First-principles data

## rhombohedral Ca<sub>3</sub>RhBi<sub>3</sub> (R-3m)
r²SCAN results
computed band gap: 0.0 eV

## orthorhombic Zn<sub>2</sub>SnTe<sub>4</sub> (Pmn2<sub>1</sub>)
r2SCAN+rVV10 results
computed band gap: 0.7 eV

## triclinic CsTe<sub>3</sub>I (P-1)
r²SCAN results
computed band gap: 0.8 eV

## orthorhombic ZnHf<sub>2</sub>O<sub>5</sub> (Cmcm)
HSE results
computed band gap: 5.7 eV

## tetragonal SrTa<sub>3</sub>Au (P4/nmm)
r²SCAN results
computed band gap: 0.0 eV

## monoclinic NiMoO<sub>3</sub> (Pm)
r2SCAN+U results
computed band gap: 0.0 eV

## monoclinic Na<sub>5</sub>GeP<sub>3</sub> (P2<sub>1</sub>/c)
HSE results
computed band gap: 1.8 eV

## monoclinic ZnCr<sub>2</sub>ZrSe<sub>6</sub> (Cm)
r2SCAN+rVV10 results
computed band gap: 0.0 eV